Q: What does AM05 give for ordered In0.5Ga0.5Te [P4/mmm] (at 1.5 GPa)?
A: The calculated E_gap is 0.00 eV.

Q: What does RS-DDH give for AuAsO2 [P21/m]?
A: The calculated E_gap is 2.40 eV.